First-principles data

Calculations on SrB2S4 (Cccm) with DFT (r2SCAN) yield a rms displacement along one axis at 0 K (Sr) of 0.045 Å, a rms displacement along one axis at 0 K (B) of 0.059 Å and a rms displacement along one axis at 0 K (S) of 0.050 Å.